{"formula": "TiNb5C3", "sg": "P31m", "xc": "r2SCAN", "remark": "doubtful: the cell and its end members may not have kept one structure", "mixing energy relative to Nb2C and Ti2C in the P-3m1 structure [meV/atom]": -4.391}